First-principles data

| formula | case | theory | remark | result |
|---|---|---|---|---|
| freestanding (111)-oriented nonpolar Pbcn ZrO2 thin film with a thickness of 5 cation layers | hkl relative to a 5.0 Å × 5.6 Å × 5.2 Å cell, unpassivated | r2SCAN+rVV10 | this method missed its lab check; the Pbcn crystal isn't quite a minimum; it may have no barrier to the lower form; only metastable | percent change in the distance between cation planes 1 and 2 with respect to the bulk (counting inward from each surface and averaging the two) 0.3 %; percent change in the distance between cation planes 2 and 3 with respect to the bulk (counting inward from each surface and averaging the two) 0.5 % |
| isolated slab with 8 metal-atom layers built from bulk ferroelectric Pca21 Hf0.5Zr0.5O2 in the (011) orientation | polar axis c, Hf and Zr in alternate planes, at +3% biaxial strain, bare, faces named by its polarization as cut | r2SCAN+rVV10 | this method missed its lab check; the film left that phase as it relaxed, and what it became depends on the search | interlayer relaxation between cation layers 1 and 2 relative to the bulk (numbered from the positive polar surface) -40.4 %; interlayer relaxation between cation layers 2 and 3 relative to the bulk (numbered from the positive polar surface) 43.7 %; interlayer relaxation between cation layers 3 and 4 relative to the bulk (numbered from the positive polar surface) -32.8 %; interlayer relaxation between cation layers 4 and 5 relative to the bulk (numbered from the positive polar surface) 39.0 %; interlayer relaxation between cation layers 5 and 6 relative to the bulk (numbered from the positive polar surface) -32.8 %; interlayer relaxation between cation layers 6 and 7 relative to the bulk (numbered from the positive polar surface) 43.8 % |
| freestanding (-111)-oriented monoclinic HfO2 (P21/c) thin film with a thickness of 5 cation layers | each surface carrying 4 added H2O per 44 Å² | r2SCAN+rVV10 | not checked against measurements; some molecules are loosely bound and turn easily; sensitive to the arrangement of H | percentage change from bulk in the separation of cation layers 1 and 2 (labelled from the surface whose vacuum level is higher) -0.2 %; percentage change from bulk in the separation of cation layers 2 and 3 (labelled from the surface whose vacuum level is higher) 0.1 %; percentage change from bulk in the separation of cation layers 3 and 4 (labelled from the surface whose vacuum level is higher) 0.2 %; percentage change from bulk in the separation of cation layers 4 and 5 (labelled from the surface whose vacuum level is higher) -0.1 % |
| free-standing (01-11) film of 6 cation layers cut from hexagonal (P-3m1) La2O3 | indexed using lattice parameters 3.9, 3.9 and 6.1 Å, 2×1 simulation cell, 3 H2O per 55 Å² added to each of the two surfaces | r2SCAN+rVV10 | not checked against measurements | percent change in the distance between cation planes 1 and 2 with respect to the bulk (counting inward from each surface and averaging the two) 1.5 %; percent change in the distance between cation planes 2 and 3 with respect to the bulk (counting inward from each surface and averaging the two) 1.7 %; percent change in the distance between cation planes 3 and 4 with respect to the bulk (counting inward from each surface and averaging the two) -0.5 % |